DFT results

r2SCAN on r2SCAN+rVV10 geometries gives 2H-phase MoSe2 (P63/mmc) with 4.17% Ti-for-Mo substitution (dopant concentration 6.7×10²⁰ cm⁻³) (layered crystal in bulk form, neutral dopant superlattice, r2SCAN+rVV10 cell parameters of the undoped host, SOC excluded) (remark: not checked against measurements) a doping-induced shift of the lowest sublevel of the split valence band edge of -0.531 eV, a spectral weight of the lowest sublevel of the split valence band edge of 11 %, a shift caused by doping in the second lowest of the levels split from the top of the valence band of 0.126 eV and a spectral weight w of the second-lowest-lying state split from the VB edge of 87 %.